Simulation summary

## interstitial N at the coincidence interface of Si-terminated CoSi2(111) with N-terminated WC-type TaN(0001), most stable site, one solute atom per 0.86 nm², matched at 7:12 surface cells, rotated by 10.9°, TaN strained by -2.2% and -2.2%
DFT (r2SCAN) results
remark: an idealized interface, with no sites tried inside the TaN; a lower structure may exist; the clean interface may be only metastable
d_min(N-Si) at the N solute: 1.79 Å
d_min(N-Co) at the N solute: 1.93 Å
net Bader charge of the N solute: -2.26 e
V_Vor(N solute): 9.6 Å^3